DFT results

formula	case	theory	remark	initial-state chemical shift of the O 1s binding energy from its mean in the defect-free film [eV]	O 1s BE shift (initial state only, same atom, defective minus pristine) [eV]
InGaZnO4 in the amorphous phase	O atom (bonded to 2 In, 1 Ga and 1 Zn; 3.29 Å from the defect) at an O vacancy (charge 0; the missing O was bonded to 1 In and 3 Zn; nearest metals Zn at 1.7 Å, Zn at 1.9 Å, In at 2.0 Å, Zn at 2.5 Å and Ga at 3.5 Å)	r2SCAN	not checked against measurements; a learned potential made the glass; it may ionize in a larger cell; with the core hole its sign may differ	-0.10	-0.50